Computed values

With PBEsol on HSE06 geometries, we obtain for a Sn-vacancy complex in diamond cubic Si (charge -1, spin 1/2, about C2h symmetry, nucleus: Sn with 6 Si at 2.81 to 2.84 Å, part of the defect, 2.84 Å from the atom with the most spin) (remark: sensitive to the k-mesh) a net spin on the atom (in its Voronoi cell) of 0.016 electrons.